According to an optimally tuned hybrid with spin-orbit coupling, rock salt CsF (on the r2SCAN structure) has a computed VBM–CBM gap of 9.7 eV. In the lab, it shows a band gap of 9.9 eV (rocksalt).
According to HSE06, α-CuSCN has a computed VBM–CBM gap of 3.7 eV. As measured, CuSCN (phase not stated) has a band gap of 3.4 eV (p-type).